hybrid DFT (HSE06) predicts that the Cuᵢ defect in baddeleyite-type HfO₂ (net spin 1 μB at charge +2 and 0 μB at charge +1) (remark: one vibration describes it poorly; the host also self-traps holes; such barriers missed their lab check, and real ones can be far lower) has a classical capture barrier from the configuration-coordinate curves (hole capture at charge +1) of 0.17 eV and a Marcus capture barrier (hole capture at charge +1) of 0.08 eV.
HISS predicts that F on C's site in 4H-SiC (P63mc) (on the quasi-cubic site of C, net spin 1 μB at charge 0 and 0 μB at charge -1, in a metastable form at charge -1) (remark: such barriers missed their lab check, and real ones can be far lower) has a classical capture barrier from the configuration-coordinate curves (electron capture at charge 0) of 0.07 eV and a Marcus capture barrier (electron capture at charge 0) of 0.07 eV.
hybrid DFT (HSE06) gives the Va_Ga–As_N complex in Ga1 N1 (net spin 0 μB at charge -1 and 1 μB at charge -2) (remark: the same atoms are lower as another defect; one charge is never the lowest (negative U); such barriers missed their lab check, and real ones can be far lower) a classical capture barrier from the configuration-coordinate curves (electron capture at charge -1) of 0.00 eV, a Marcus capture barrier (electron capture at charge -1) of 0.00 eV and a Marcus capture barrier (hole capture at charge -2) of 1.45 eV.
DFT (r2SCAN) predicts that the Nb_Si defect in Si (net spin 1 μB at charge 0 and 2 μB at charge -1) (remark: from an extrapolated curve; such barriers missed their lab check, and real ones can be far lower) has a classical capture barrier from the configuration-coordinate curves (hole capture at charge -1) of 1.23 eV.
HISS predicts that the Naᵢ defect in α-quartz SiO₂ (net spin 1 μB at charge 0 and 0 μB at charge -1, in a metastable form at charge 0) (remark: one charge is never the lowest (negative U); such barriers missed their lab check, and real ones can be far lower) has a classical capture barrier from the configuration-coordinate curves (electron capture at charge 0) of 0.01 eV, a Marcus capture barrier (electron capture at charge 0) of 0.00 eV and a Marcus capture barrier (hole capture at charge -1) of 1.11 eV.
DFT (r2SCAN) gives a vacancy of N in beta-Si3N4 (P63/m) (on the N site with 3 Si neighbours at a mean 1.74 Å, net spin 0 μB at charge -1 and 1 μB at charge -2, in a metastable form at charge -2) (remark: such barriers missed their lab check, and real ones can be far lower) a classical capture barrier from the configuration-coordinate curves (electron capture at charge -1) of 0.00 eV and a Marcus capture barrier (electron capture at charge -1) of 0.01 eV.
DD-r²SCAN predicts that the O_P defect in Ga1 P1 (net spin 0 μB at charge +1 and 1 μB at charge 0) (remark: this level is far from its measurements; such barriers missed their lab check, and real ones can be far lower) has a classical capture barrier from the configuration-coordinate curves (hole capture at charge 0) of 0.57 eV and a Marcus capture barrier (hole capture at charge 0) of 0.59 eV.
HISS gives the Al_C defect in C (Fd3̄m) (net spin 2 μB at charge +1 and 1 μB at charge 0) (remark: the carrier changes its orbital on the way; from an extrapolated curve; such barriers missed their lab check, and real ones can be far lower) a classical capture barrier from the configuration-coordinate curves (hole capture at charge 0) of 0.01 eV.